DFT-PBEsol run on L12 Ag3Au, same cell size and shape as Ag3In finished: ν_H = 0.369, polycrystalline longitudinal sound velocity = 3.209 km/s, polycrystalline transverse sound velocity = 1.461 km/s, Θ_D (elastic) = 188.0 K